First-principles data

| Crystal | Case | Functional | Remark | Stable charge state (E_F at VBM of monoclinic HfO2) [e] | Charge state of lowest formation energy, Fermi level at the CBM of monoclinic HfO2 [e] |
|---|---|---|---|---|---|
| O vacancy in the near-interface region of crystalline monoclinic HfO2(001) on amorphous SiO2 | 0.6 Å into the amorphous SiO2 from interface 1 | DFT-HSE06 | one site in one model; shallow levels aren't counted | 2 | -1 |